{"formula": "FrCuCrTe3", "sg": "P21/m", "xc": "r2SCAN+rVV10", "DOS(E_F) (with SOC) [per eV per atom]": 0.28}
{"formula": "Fe2Pd8Pt", "sg": "C2/m", "xc": "r2SCAN meta-GGA", "DOS(E_F) (with SOC) [per eV per atom]": 0.62}
{"formula": "Mo3W4Nb", "sg": "Pmmm, orthorhombic", "xc": "r2SCAN meta-GGA", "DOS(E_F) (with SOC) [per eV per atom]": 0.39}
{"formula": "Sn4AlAg3Sr2", "sg": "P-4m2, tetragonal", "xc": "r2SCAN meta-GGA", "DOS(E_F) (with SOC) [per eV per atom]": 0.28}
{"formula": "PtLa2Si3", "sg": "Fmmm, orthorhombic", "xc": "r2SCAN meta-GGA", "DOS(E_F) (with SOC) [per eV per atom]": 0.61, "atomisation energy per atom including spin-orbit effects [eV atom⁻¹]": 5.56}
{"formula": "Co10B3Sb", "sg": "Fm-3m", "xc": "r2SCAN meta-GGA", "DOS(E_F) (with SOC) [per eV per atom]": 0.59}
{"formula": "Pt3PdFe4", "sg": "Pmmm, orthorhombic", "xc": "r2SCAN meta-GGA", "DOS(E_F) (with SOC) [per eV per atom]": 0.61}
{"formula": "InYbBr4", "sg": "P2/m, monoclinic", "xc": "r2SCAN+rVV10", "DOS(E_F) (with SOC) [per eV per atom]": 1.24}